WMoSeTe3 (No. 156), Te-site Br (Br_Te) (site 3 of 3), substitution level 1/12 / rev-vdW-DF2 / lattice constant a: 3.455 Å / lattice constant c: 13.90 Å / mean distance from the doped site to its 3 nearest neighbours: 2.643 Å / change in volume per atom: -0.624 %